Calculated properties

r²SCAN on HSE06 geometries gives W on Zr's site in monoclinic ZrO2 (P21/c) (charge 0, spin 1, about C1 symmetry, nucleus: Zr with 7 O at 2.06 to 2.26 Å, 3.45 Å from the atom with the most spin) (remark: hardly checked against measurements for such a metal; the isotropic part lacks core polarization; in a test radical the isotropic part was over 25% off the all-electron value) an axial ⁹¹Zr hyperfine coupling b (A∥ = a + 2b) of -0.33 MHz.
HSE gives the lithium interstitial paired with a substitutional zirconium impurity at the silicon site in α-quartz silicon(IV) oxide (charge 0, spin 1/2, about C2 symmetry, nucleus: Zr with 4 O at 1.95 to 2.08 Å, part of the defect and with the most spin) (remark: hardly checked against measurements for such a metal; the orbital term is left out, and may be large; the isotropic part lacks core polarization) an axial ⁹¹Zr hyperfine coupling b (A∥ = a + 2b) of 14.8 MHz.
PBEsol on HSE06 geometries predicts that a substitutional tantalum impurity at the hafnium site paired with a substitutional magnesium impurity at the hafnium site in hafnium zirconate (HfZrO₄) (Pc) (polar orthorhombic phase, Hf and Zr in alternate (001) planes, charge 0, spin 1/2, about C1 symmetry, nucleus: Zr with 7 O at 2.02 to 2.28 Å, 2.28 Å from the atom with the most spin) (remark: the isotropic part lacks core polarization) has an axial ⁹¹Zr hyperfine coupling b (A∥ = a + 2b) of 0.00 MHz.
DD-PBE0 on HSE06 geometries predicts that a silicon-site vacancy in zirconium(IV) silicate (ZrSiO₄) (I4₁/amd) (charge 0, spin 1, about C1 symmetry, nucleus: Zr with 8 O at 1.97 to 2.37 Å, 4.27 Å from the atom with the most spin) (remark: a lower, rearranged state exists; the state is in doubt; the isotropic part lacks core polarization) has an axial ⁹¹Zr hyperfine coupling b (A∥ = a + 2b) of -0.55 MHz.